## BiPaS4 (Pmc21)
r²SCAN+rVV10 results
ΔEf: -1.21 eV per atom

## Sr2Zn2TiN4 (P-1)
r2SCAN results
ΔEf: -0.89 eV per atom

## lithium peroxide (C2/m)
r2SCAN results
ΔEf: -1.50 eV per atom
lab value: Li2O2 (P63/mmc): formation enthalpy -634.3 kJ/mol, or -1.644 eV/atom (298.15 K)

## MnSnVO6 (P312)
r²SCAN+U+rVV10 results
ΔEf: -2.07 eV per atom